compound, case, theory, remark, E_act (adsorbed reactants → TS) [eV]
amorphous SiO2 with 1.4 free OH per nm², "etch step (*O)3Si(OH) + HF(g) + H2O(g) → (*O)2SiF(OH) + *OH + H2O(g) (HF breaking the Si-O back bond, with H2O as the proton's relay), at the Si that starts bonded to O at 1.62, O at 1.63, O at 1.65 and O at 1.66 Å, whose 1.66 Å bond breaks, 1.45 nm² cell", rev-vdW-DF2//r2SCAN+rVV10, "r2SCAN+rVV10 missed its lab check on barriers; one patch of a glass that a learned potential made; one site of one small amorphous model; the surface is metastable, as it has a lower form", 0.61